Simulation summary

rev-vdW-DF2 gives Pd substituting for Ag in Zr3Ag in Pm-3n (12.5% Pd) a D(E) averaged from about 0.4 eV below to about 0.4 eV above EF of 1.178 states/eV per atom.